First-principles data

According to DFT-r2SCAN, CrP (Pnma) has a % change in a per 1% change in cell volume of 0.40, a percentage b-axis strain at 1% volumetric strain of 0.39 and a linear strain along c (%) per 1% increase in volume of 0.21. According to r2SCAN+rVV10, YAlC (Cmcm) has a % change in a per 1% change in cell volume of 0.19, a percentage b-axis strain at 1% volumetric strain of 0.48 and a linear strain along c (%) per 1% increase in volume of 0.33. At the r2SCAN+U level, Ni3V2O8 (Cmce) shows a % change in a per 1% change in cell volume of 0.37, a percentage b-axis strain at 1% volumetric strain of 0.30 and a linear strain along c (%) per 1% increase in volume of 0.33. According to DFT-r2SCAN, SmRh3Si2 (P6/mmm) has a % change in a per 1% change in cell volume of 0.38 and a linear strain along c (%) per 1% increase in volume of 0.24. According to DFT-r2SCAN, AgOF (P-1) has a % change in a per 1% change in cell volume of 0.64, a percentage b-axis strain at 1% volumetric strain of -0.41 and a linear strain along c (%) per 1% increase in volume of 1.07. According to DFT-r2SCAN, Fe3B2 (P4/mbm) has a % change in a per 1% change in cell volume of 0.30 and a linear strain along c (%) per 1% increase in volume of 0.41. According to DFT-r2SCAN, Zr5Sb3As (P63/mcm) has a % change in a per 1% change in cell volume of 0.27 and a linear strain along c (%) per 1% increase in volume of 0.46. According to r2SCAN+rVV10, Eu2PI (R-3m) has a % change in a per 1% change in cell volume of 0.30 and a linear strain along c (%) per 1% increase in volume of 0.40. At the r2SCAN+rVV10 level, anti-Ruddlesden-Popper Ba4Sb2O shows a % change in a per 1% change in cell volume of 0.31 and a linear strain along c (%) per 1% increase in volume of 0.39. According to r2SCAN+U, SrV4O9 (P4/n) has a % change in a per 1% change in cell volume of 0.02 and a linear strain along c (%) per 1% increase in volume of 0.95. At the DFT-r2SCAN level, Fe6Ge2Si (P-62m) shows a % change in a per 1% change in cell volume of 0.25 and a linear strain along c (%) per 1% increase in volume of 0.51. At the DFT-r2SCAN level, CrB-type ZrSi shows a % change in a per 1% change in cell volume of 0.39, a percentage b-axis strain at 1% volumetric strain of 0.30 and a linear strain along c (%) per 1% increase in volume of 0.31. At the DFT-r2SCAN level, LiTa3O8 (C2/c) shows a % change in a per 1% change in cell volume of 0.32, a percentage b-axis strain at 1% volumetric strain of 0.39 and a linear strain along c (%) per 1% increase in volume of 0.30. At the DFT-r2SCAN level, SrBi2O6 (P-31m) shows a % change in a per 1% change in cell volume of 0.14 and a linear strain along c (%) per 1% increase in volume of 0.71. According to r2SCAN+rVV10, V2O5 (C2/m) has a % change in a per 1% change in cell volume of -0.09, a percentage b-axis strain at 1% volumetric strain of 0.06 and a linear strain along c (%) per 1% increase in volume of 1.03. At the r2SCAN+U+rVV10 level, VF4 (P21/c) shows a % change in a per 1% change in cell volume of 0.53, a percentage b-axis strain at 1% volumetric strain of 0.37 and a linear strain along c (%) per 1% increase in volume of 0.08. According to DFT-r2SCAN, Bi2MgO6 (P42/mnm) has a % change in a per 1% change in cell volume of 0.41 and a linear strain along c (%) per 1% increase in volume of 0.19. According to DFT-r2SCAN, ScAlN2 (Pmc21) has a % change in a per 1% change in cell volume of 0.11, a percentage b-axis strain at 1% volumetric strain of -0.06 and a linear strain along c (%) per 1% increase in volume of 0.94. At the DFT-r2SCAN level, Cu3PO4 (P-3m1) shows a % change in a per 1% change in cell volume of 0.03 and a linear strain along c (%) per 1% increase in volume of 0.95. At the DFT-r2SCAN level, Zr2CN (P4/mmm) shows a % change in a per 1% change in cell volume of 0.33 and a linear strain along c (%) per 1% increase in volume of 0.33. According to DFT-r2SCAN, LiGaGe-type LiZnSb has a % change in a per 1% change in cell volume of 0.31 and a linear strain along c (%) per 1% increase in volume of 0.38. At the DFT-r2SCAN level, LaGe3 (R-3m) shows a % change in a per 1% change in cell volume of 0.30 and a linear strain along c (%) per 1% increase in volume of 0.40. At the DFT-r2SCAN level, Sr2LaIrO6 (R-3) shows a % change in a per 1% change in cell volume of 0.26 and a linear strain along c (%) per 1% increase in volume of 0.47. According to DFT-r2SCAN, monoclinic Ga2O3 has a % change in a per 1% change in cell volume of 0.44, a percentage b-axis strain at 1% volumetric strain of 0.29 and a linear strain along c (%) per 1% increase in volume of 0.27. According to r2SCAN+rVV10, Ta2Se (P4/nmm) has a % change in a per 1% change in cell volume of 0.11 and a linear strain along c (%) per 1% increase in volume of 0.78. At the DFT-r2SCAN level, BaSi4O9 (P321) shows a % change in a per 1% change in cell volume of 0.34 and a linear strain along c (%) per 1% increase in volume of 0.31. According to r2SCAN+U, Sr3Fe2O5Cl2 (I4/mmm) has a % change in a per 1% change in cell volume of 0.13 and a linear strain along c (%) per 1% increase in volume of 0.73. At the DFT-r2SCAN level, ZrTi2Ni9 (R-3m) shows a % change in a per 1% change in cell volume of 0.34 and a linear strain along c (%) per 1% increase in volume of 0.31. According to DFT-r2SCAN, YIr3B2 (P6/mmm) has a % change in a per 1% change in cell volume of 0.30 and a linear strain along c (%) per 1% increase in volume of 0.41. According to DFT-r2SCAN, HfSnO4 (Cmmm) has a % change in a per 1% change in cell volume of 0.40, a percentage b-axis strain at 1% volumetric strain of 0.39 and a linear strain along c (%) per 1% increase in volume of 0.21. According to DFT-r2SCAN, Ta3O6N (Cm) has a % change in a per 1% change in cell volume of 0.35, a percentage b-axis strain at 1% volumetric strain of 0.31 and a linear strain along c (%) per 1% increase in volume of 0.36. At the DFT-r2SCAN level, Gd3RuO7 (Cmc21) shows a % change in a per 1% change in cell volume of 0.13, a percentage b-axis strain at 1% volumetric strain of 0.67 and a linear strain along c (%) per 1% increase in volume of 0.20.